GGA-PBEsol predicts that a trigonal Ba6Pd2Zn(11-20) slab in No. 162 (7.9 Å thick film) has a DOS within ~0.2 eV of EF of 0.908 states/eV per atom.

r²SCAN gives rhombohedral AgAl7 in No. 166 a DOS within ~0.2 eV of EF of 0.347 states/eV per atom.

GGA-PBEsol predicts that the (11-20) surface of Mn2AsSb in P-6m2 (3.7 Å film) has a DOS within ~0.2 eV of EF of 0.621 states/eV per atom and a largest local magnetic moment (spin contribution) of 2.807 μ_B.

r2SCAN+SOC gives a cubic LaN2(110) slab in No. 225 (8.1 Å thick film) a DOS within ~0.2 eV of EF of 0.635 states/eV per atom.

r²SCAN gives a tetragonal BaNiRuGe2(100) slab in No. 119 (6.1 Å thick film) a DOS within ~0.2 eV of EF of 0.472 states/eV per atom.

r²SCAN predicts that the (010) face of orthorhombic nickel arsenide sulfide (NiAsS) in No. 29 (5.6 Å thick film) has a DOS within ~0.2 eV of EF of 0.855 states/eV per atom.

r²SCAN gives an orthorhombic YCoGe2(100) slab in No. 63 (4.1 Å thick film) a DOS within ~0.2 eV of EF of 0.657 states/eV per atom.

r²SCAN predicts that an orthorhombic V3W3Mo2(010) slab in No. 71 (4.4 Å thick film) (remark: doubtful: the k-mesh, or the interpolation on it, may be too coarse) has a DOS within ~0.2 eV of EF of 1.161 states/eV per atom.

r²SCAN predicts that a tetragonal Ti6RuFe(100) slab in No. 139 (4.2 Å thick film) has a DOS within ~0.2 eV of EF of 1.227 states/eV per atom.

r²SCAN gives a rhombohedral Ti7Co6(10-11) slab in No. 166 (4.2 Å thick film) (remark: doubtful) a DOS within ~0.2 eV of EF of 0.925 states/eV per atom, a DOS spin polarization near EF of 1.94 % and a largest local magnetic moment (spin contribution) of 1.393 μ_B.

GGA-PBEsol gives a monoclinic Fe4Pt2Pd2Ni(100) slab in No. 12 (21.5 Å thick film) a DOS within ~0.2 eV of EF of 0.854 states/eV per atom, a DOS spin polarization near EF of -57.79 % and a largest local magnetic moment (spin contribution) of 3.061 μ_B.

HSE gives a rhombohedral Y2Pd6B(0001) slab in No. 166 (9.3 Å thick film) a DOS within ~0.2 eV of EF of 0.350 states/eV per atom.